{"compound": "the reaction SiH3N(CH3)2* → SiH2N(CH3)2* + H* on Si-terminated Mo3Si(110) precovered with 16.3 O per nm²", "system": "1.35 nm² cell", "method": "RPBE//rev-vdW-DF2", "remark": "the surface itself rearranges; counts from the reactant's rearranged layer; the top may be too high, as its layer is in a higher form than the reactant's; the search may have missed a lower arrangement of the layer; may include a further rebuilding of the surface; any barrier to entering the layer is left out", "apparent activation energy relative to the gas-phase reactant [eV]": 0.51}
{"compound": "Hf(CH₃O)(CH₃)(ads) → Hf(CH₃)(ads) + CH₃O(ads) on HfSi(210) (Si termination, cell axes b < c < a)", "method": "r2SCAN+rVV10//rev-vdW-DF2", "remark": "this method puts whole depositions too far uphill", "ΔE_rxn (species adsorbed separately) [eV]": 1.18}
{"compound": "In-Ga-Zn oxide (amorphous, 2:3:1 metal atomic ratio)", "system": "In atom (bonded to 5 O; 3.59 Å from the defect) at interstitial H (charge -1; as H on metal; nearest metals Zn at 1.7 Å, Zn at 2.0 Å, In at 2.4 Å, In at 2.8 Å and Ga at 3.6 Å)", "method": "HSE06 on r2SCAN geometries", "remark": "such values missed their lab check, which had only other elements; a learned potential made the glass; usually not the lowest form at this charge; includes a lasting rearrangement of the glass", "¹¹⁵In quadrupolar coupling constant C_Q [MHz]": 214}
{"compound": "CoSi₂(111) without adsorbates, its outer trilayer consisting of one Co plane between two Si planes", "system": "P atom (bonded to 3 Si and Co of the surface) of reacted PCl3 (split into P (on Co and Si), 2 × Cl (on Si) and Cl (on Co and Si)), coverage 0.91 per nm²", "method": "r2SCAN+rVV10", "remark": "other products may be lower", "shortest adsorbate–surface P–Si distance [Å]": 2.37, "max. P-Si bond length (adsorbate-substrate) [Å]": 2.49, "d(P–Co_surf) [Å]": 2.38, "height z (z = 0 at the top heavy atom of the adsorbate-free surface) [Å]": -0.2}
{"compound": "amorphous Ga-Zn oxide (Ga:Zn = 1:1)", "system": "Ga atom (bonded to 4 O and 1 H; to 5 O without the defect; 2.02 Å from the defect) at an O vacancy holding one H (charge +1; as H on metal; the missing O was bonded to 1 Ga and 3 Zn; nearest metals Zn at 1.9 Å, Zn at 1.9 Å, Ga at 2.0 Å, Zn at 2.4 Å and Zn at 3.7 Å)", "method": "HSE06 on r2SCAN geometries", "remark": "such values missed their lab check; a learned potential made the glass", "⁷¹Ga QCC (C_Q) [MHz]": 29.5}
{"compound": "rhenium", "space_group": "No. 194", "system": "diffusion of interstitial O, in the fastest direction, along [001], under 1 bar of O2, as if the solution stayed dilute and no compound formed", "method": "RPBE + harmonic transition-state theory on rescaled r2SCAN geometries and vibrations", "remark": "the same calculation in r2SCAN missed its lab check on diffusivities; reaching this path from the most stable site may cost more", "log10 permeability in atoms/(m·s) at 100 °C": -5.1, "log10 permeability in atoms/(m·s) at 400 °C": 5.0, "log10 permeability in atoms/(m·s) at 800 °C": 9.7}
{"compound": "Y-for-W substitution in amorphous W₃₉Si₂₃N₃₈", "system": "mean over sites", "method": "PBEsol on r2SCAN geometries", "remark": "not checked against measurements; a learned potential made the glass; some hops don't start from their lowest state; sites were chosen for an easy hop of the host's atom", "migration energy for exchange with a neighbouring W vacancy [eV]": 1.26}
{"compound": "amorphous HfO₂ with 6.7 OH groups/nm²", "system": "Mo atom (bonded to 4 N, and to 2 O of the surface) of intact adsorbed Mo(NMe2)4, coverage 0.84 per nm²", "method": "r2SCAN+rVV10", "remark": "one small patch, and a learned potential made the glass; a lower magnetic state wasn't used; at best metastable, as a reacted form is lower", "d_min(Mo–N) [Å]": 1.95, "maximum bond distance r_max(Mo–N) [Å]": 2.22, "shortest adsorbate–surface Mo–O distance [Å]": 2.19, "max. Mo-O bond length (adsorbate-substrate) [Å]": 2.31, "height z (z = 0 at the top heavy atom of the adsorbate-free surface) [Å]": 0.4}
{"compound": "(202̄1)/[12̄10] symmetric tilt GB in hcp Ru", "system": "pulled along its normal at 0 K with the lateral lattice held, 44-site bicrystal 2.7 Å across at its narrowest with boundaries 13 Å apart, 450 eV cutoff, strain counted from the clean bicrystal's length", "method": "DFT-r2SCAN", "remark": "not fully relaxed", "radius of the largest cavity at a strain of 21%, from its centre to the nearest nucleus [Å]": 3.0, "maximum relative lateral slip of neighbor atoms at 21% strain [Å]": 2.1}
{"compound": "indium gallium zinc oxide", "space_group": "No. 160", "system": "Gd at the Zn position, ordered model, charge +1, no free-carrier scattering, 1e20 defects/cm³", "method": "HSE06 (partly with r2SCAN force constants) + T-matrix and Boltzmann transport", "remark": "the same calculation in r2SCAN missed its lab check on dopants that give free carriers; the defect's scattering is probably a little low; the real, disordered material conducts heat much less well", "phonon thermal conductivity normal to the c-axis at 300 K [W/(m·K)]": 19.1, "c-axis lattice thermal conductivity κL at 300 K [W/(m·K)]": 13.0}
{"compound": "bare Ni(111) substrate", "system": "ordered monolayer of the carboxylic acid C7HF5O2 (R-COOH → RCOO* + ½ H2, R = pentafluorophenyl), 2.75 molecules per nm², 1 per cell", "method": "rev-vdW-DF2", "remark": "not checked against measurements; uncertain by about 0.2 μB", "change in slab spin moment due to the molecular overlayer (ferromagnetic state) [μB per molecule]": 0.0}
{"compound": "In-Ga-Zn oxide (amorphous, 5:1:3 metal atomic ratio)", "system": "O atom (neighbours Ga at 1.83 Å (which has 4 O), In at 2.07 Å (6 O), In at 2.17 Å (4 O), In at 2.37 Å (6 O); 3.84 Å from the defect) at an O vacancy holding one H (charge -1; as H on metal; the missing O was bonded to 2 In and 2 Zn; nearest metals Zn at 1.7 Å, Zn at 2.0 Å, In at 2.3 Å, In at 2.4 Å and Ga at 3.5 Å)", "method": "DFT-r2SCAN", "remark": "such values missed their lab check; a learned potential made the glass; it may ionize in a larger cell; metals trap two of the electrons, and in HSE06 such forms are almost never as stable as charge +1; the sign means little, as η is near 1", "nuclear quadrupole coupling constant C_Q of ¹⁷O [MHz]": 3.13, "electric-field-gradient (EFG) asymmetry η": 0.92}
{"compound": "aluminum nitride", "system": "C at the N position complexed with Ge at the Al position, charge -1, spin 1/2, about Cs symmetry, nucleus: C with 1 Ge at 1.91 Å and 3 Al at 1.93 to 1.95 Å, part of the defect, 1.91 Å from the atom with the most spin", "method": "DFT-HSE06", "remark": "this charge is never the stable one; rough, as it's sensitive to the k-mesh", "isotropic ¹³C hyperfine coupling constant [MHz]": 2.37, "b(¹³C) (where A∥ = a + 2b) [MHz]": 0.79}
{"compound": "amorphous In-Ga-Zn oxide (In:Ga:Zn = 1:4:1)", "system": "Ga atom (bonded to 4 O; 3.98 Å from the defect) at an O vacancy holding one H (charge +1; as H on metal; the missing O was bonded to 1 In and 2 Ga; nearest metals Ga at 2.0 Å, In at 2.1 Å, Ga at 2.2 Å, Ga at 3.1 Å and In at 3.6 Å)", "method": "LAK on r2SCAN geometries", "remark": "such values missed their lab check; a learned potential made the glass", "⁷¹Ga QCC (C_Q) [MHz]": -9.5}
{"compound": "Si(111) with each topmost Si atom capped by a single OH group", "system": "band of the symmetric Si-O stretch of O bonded to two Si (mixed with the symmetric Si-C stretch of CH3 bonded to Si; one mode per cell) at the reacting site after the step O-H* + SiMe3(NMe2) → O-SiMe3* + HNMe2, 1.2 nm² cell", "method": "DFT-PBEsol", "remark": "an idealized termination; the product may have lower forms", "harm. freq. [1/cm]": 510}
{"compound": "zinc-blende AlAs", "space_group": "F-43m", "system": "vacancy of As next to interstitial H, charge -2, atom: Al with 3 As at 2.49 to 2.61 Å and 1 Al at 2.67 Å, bonded to the defect's own Al", "method": "HSE06 ΔSCF on r2SCAN geometries", "remark": "such values missed their lab check, which had only other elements; one k-point can split like atoms by about 0.3 eV", "Al 2p binding energy shift with respect to the pristine bulk [eV]": -1.32}